Calculated properties

Task: estimate the SevenNet-0+D3(BJ) (machine-learned potential) result for La2Pb2S3OCl2 (space group Pm) (remark: doubtful: the cell and its end members may not have kept one structure).
Answer: ΔH_mix relative to LaPbO2Cl (P21/m) and LaPbS2Cl (P21/m) 3.444 meV atom⁻¹